{"compound": "Cs2SnGeBr4Cl2", "space_group": "Pmmm", "method": "PBE+D3", "remark": "doubtful: the cell and its end members may not have kept one structure", "alloy formation enthalpy from the P4/mmm parent compounds Cs2SnGeBr6 and Cs2SnGeCl6 [meV atom⁻¹]": 10.08}